rhombohedral SrAl₂Ge₂As₂(01-15) slab (R-3m, No. 166); r2SCAN+rVV10; E_vac − E_F: 3.68 eV
orthorhombic Ir₂InP(1 0 2) slab (Pmmn, No. 59); r²SCAN; surface energy per unit area: 1.42 J/m2
orthorhombic Mg₃B₅C (Cmmm, No. 65); phonons alone in r2SCAN, at 300 K; electron mean free path λ at 300 K (r2SCAN, with any SOC correction): 30.5 nm; phonon contribution to the electrical resistivity at 300 K: 6.48 μΩ-cm
cubic tin disulfide (SnS₂) (Fd-3m, No. 227); r2SCAN+rVV10; shear modulus: 31 GPa; Young's modulus of elasticity: 76 GPa